First-principles data

At the DD-PBE0 on HSE06 geometries level, the zirconium-titanium pair (Zr_Al–Ti_Al) in wurtzite aluminum nitride in P63mc (charge 0, spin 1, about Cs symmetry, nucleus: N with 3 Al at 1.88 to 1.92 Å, 1 Ti at 2.04 Å and 1 Zr at 2.70 Å, 2.04 Å from the atom with the most spin) (remark: the ground state is unsure) shows an isotropic ¹⁴N hfcc of -2.20 MHz, a dipolar hyperfine coupling T of ¹⁴N (A∥ = A_iso + 2T) of -0.60 MHz, a ¹⁴N NQCC of -0.87 MHz and a Voronoi spin population of the atom of 0.057 electrons.

At the HISS level, vacant In site near the boundary between non-crystalline HfO2 and non-crystalline In2O3 (3.0 Å into the a-In2O3 from interface 1) (remark: one site in one model; a metastable level in HSE06; includes a wider rearrangement of the stack; a broken-symmetry spin state; the same calculation in HSE06 missed its lab check) shows a +3/+2 CTL referenced to the VBM of amorphous In2O3 of 1.36 eV and a +2/+1 CTL referenced to the VBM of amorphous In2O3 of 1.20 eV.

According to RPBE, the Mg-decorated Σ5(001) twist GB in fcc-Rh (GB solute coverage = 1.38 atoms nm⁻²) (remark: the same calculation in r2SCAN missed its lab check) has an impurity segregation energy at its preferred segregation site, relative to its preferred site in bulk rhodium (negative if bound) of -0.44 eV.

At the LC-ωPBE-D3(BJ)/SMD//B3LYP-D4 level, the Si(SiH3)2(OH)-H + H2O2 + F⁻ reaction in water oxidizing the Si-H bond (silicon cluster model) (3 extra waters included explicitly, relative to the preassociated etchant at 1 M, multistep oxidation path) (remark: this method missed its lab check; in ωB97M-V/SMD it lies below a neighboring minimum, so is no barrier from that side) shows a first transition-state free energy with respect to infinitely separated reactants (silicon–oxygen bond formation and hydrogen transfer, 25 °C) of 43.3 kJ/mol.

At the HSE06 level, the scandium-scandium pair (Sc_Zr–Sc_Zr) in baddeleyite (zirconium dioxide) (charge -1, spin 1/2, about C1 symmetry, nucleus: O with 3 Zr at 2.05 to 2.20 Å, 2.72 Å from the atom with the most spin) (remark: this charge is never the stable one) shows a site-projected net spin of p character (PAW sphere) of 0.042 electrons.

According to transition-state theory on RPBE-D3(0) on r2SCAN+rVV10 geometries, one H atom on free-standing monolayer h-BN with a single N vacancy (the relaxed defect's two sides differ, and one is called the upper) (remark: not checked against measurements; only between two bound sites, not for getting free; leaving the opening costs more; rough, by a factor of ten or more; no tunnelling) has a base-10 log of the rate constant for penetrating the sheet in s⁻¹, from the site reached on landing from above, at 25 °C of -19.8 and a base-10 log of the rate constant for penetrating the sheet in s⁻¹, from the site reached on landing from above, at 400 °C of -1.4.

At the DD-PBE0 on HSE06 geometries level, silver on a lattice site in cubic diamond (carbon) (charge -1, spin 1, about C3v symmetry, nucleus: C with 4 C at 1.54 to 1.56 Å, 2.97 Å from the atom with the most spin, mean of 3 alike) shows an isotropic ¹³C hyperfine coupling constant of 4.64 MHz, a ¹³C anisotropic hyperfine parameter b (A∥ = a + 2b) of -0.51 MHz and a Voronoi spin population of the atom of 0.014 electrons.

According to HSE06 on r2SCAN geometries, an In atom (bonded to 6 O; to 7 O without the defect; 3.91 Å from the defect) at an O vacancy (charge +2; the missing O was bonded to 2 In and 1 Ga; nearest metals In at 2.0 Å, In at 2.1 Å, Ga at 2.4 Å, In at 2.9 Å and Ga at 3.4 Å) in indium gallium oxide (amorphous, 2 In per 1 Ga) (remark: such values missed their lab check, which had only other elements; a learned potential made the glass; includes a lasting rearrangement of the glass) has a C_Q(¹¹⁵In) of 93 MHz.